Computed values

According to DFT-PBEsol, Mg2LuTaO6 [P4/mmm] has a V/N of 13.4 Å³/atom.
At the PET-OMAD-S (machine-learned potential) level, PtNi7Si4 [P-3m1] (pressure: 5 GPa) shows a V/N of 10.8 Å³/atom.